Calculated properties

[rev-vdW-DF2] ordered Hf0.25Zr0.75S2 (space group Cm, monoclinic) (remark: doubtful): electron effective mass = 0.69 m_e
[PBEsol+DMFT] Rb2MgMnF6 (space group Fm-3m, cubic), Li_i^× center, 40-atom simulation cell: largest lasting moment of a d shell in the paramagnet = 4.929 μB, largest instantaneous moment of a d shell = 4.936 μB
[r²SCAN+D3(BJ)] In2Ga2Se3Te (space group P3m1), neutral Ga-on-In antisite (site 1 of 4), 48-atom cell: mean outward shift of the defect site's first shell of neighbours = -0.156 Å, largest shift of a host atom = 0.165 Å
[PBEsol] TiTaCo2Al4 (space group P4mm, tetragonal): bulk modulus = 140 GPa
[PBEsol] PdAgSn2 (space group P-3m1, trigonal) (remark: without LO-TO splitting): highest zone-center phonon = 193 cm-1
[r²SCAN] Hf3Zn2 (101) surface (space group P4/mmm, tetragonal), 9.5 Å thick film: mean distance to the nearest neighbour = 2.829 Å, distance between the film's outermost nuclei = 9.301 Å, shortest distance between two atoms = 2.761 Å
[HSE06] Li3Ba2TaN4 (space group C2/c, monoclinic): theoretical band gap = 3.43 eV
[PBEsol] Sr3Ca4 (space group I4/mmm, tetragonal): formation energy = 0.02 eV/atom
[rVV10] La2PbI2 (space group P-3m1, trigonal) (remark: without LO-TO splitting): highest zone-center phonon = 138 cm-1
[PBEsol] Ca3Pd2Au (space group Cmmm, orthorhombic): elastic Debye temperature = 236.1 K
[vdW-DF-cx] ScBiS2, (010)-oriented film, thickness ≈ 7 Å, indexed as {11-20} in the underlying hexagonal cell (remark: doubtful): work function = 3.91 eV
[r²SCAN] TiTa2VSi8 (space group C2, monoclinic), v_Si^× center (next to 2 Si, 4 Ta and 2 Ti), 36-atom simulation cell: mean outward shift of the defect site's first shell of neighbours = -0.081 Å, largest shift of a host atom = 0.451 Å
[HSE06] titanium monoaluminide (space group P3m1, trigonal), Al_i^× center, 40-atom supercell, Al-rich conditions (remark: doubtful: it includes the strain energy of another functional's geometry): formation energy = 2.74 eV
[HSE06] ScZr4N5, (110) film, about 10 Å thick ({210} on the underlying cubic axes), with C for the outermost N: density of states within about 0.2 eV of the Fermi level = 0.227 states/eV per atom
[BEEF-vdW] ordered WS1.5Te0.5 (space group C2/m, monoclinic), two-dimensional structure, layer count 2: ionization potential = 4.55 eV
[MS0] In5AlAs4Sb2 (space group P1, triclinic), As_In^× center (site 1 of 5), pure-element reservoirs, 24-atom supercell (remark: doubtful: it includes the strain energy of another functional's geometry): formation energy = 1.64 eV
[HISS] ordered In0.2Ga0.8As0.2Sb0.8 (010) surface (space group Cm, monoclinic), 4.3 Å thick film: electron affinity = 3.68 eV
[LDA] cubic trihafnium tetranitride, Ba_Hf center, sublattice concentration 1/12 (remark: doubtful: it includes the strain energy of another functional's geometry): substitution energy = 7.14 eV
[r²SCAN] Fe2Pd6Cu (space group Fmmm): density of states within about 0.2 eV of the Fermi level = 0.533 states/eV per atom, spin polarisation near the Fermi level = -55.40 %, largest spin moment on one atom = 3.531 μB
[PBEsol] BaMg3Ga2 (100) surface (space group C2/m, monoclinic), 7.7 Å thick film: surface energy = 0.71 J/m2
[HSE06] ordered Hf1.5Ti0.5BiP (11-20) surface (space group P3m1, trigonal), 7.5 Å thick film (remark: doubtful: it includes the strain energy of another functional's geometry): surface energy = 1.50 J/m2
[HSE06] Cd2SPo (110) surface (space group I-42d, tetragonal), 4.4 Å thick film: theoretical band gap = 2.64 eV
[vdW-DF3-opt2] YSc2InN4 (space group P2/m, monoclinic), In_Y^× center, pure-element reservoirs, 32-atom supercell (remark: doubtful: it includes the strain energy of another functional's geometry): formation energy = 4.19 eV
[r²SCAN] A-type Y2O3 (space group P-3m1), W substituting for Y, 1 in 18: lattice constant a = 3.641 Å, lattice constant c = 5.847 Å, mean distance from the doped site to its 7 nearest neighbours = 2.361 Å, change in volume per atom = -0.802 %